Calculated properties

At the DFT-HSE06 level, Ca4Ti3O10 (space group Pbca) shows a formation energy from the elements of -3.2 eV per atom. When Ca4Ti3O10 (Pbca) is measured, the formation enthalpy is -5671.8 kJ/mol, or -3.4579 eV/atom (orthorhombic, 298 K).
At the DFT-r2SCAN level, Pd3PtAl3Si (space group R3) shows a formation energy from the elements of -0.9 eV per atom.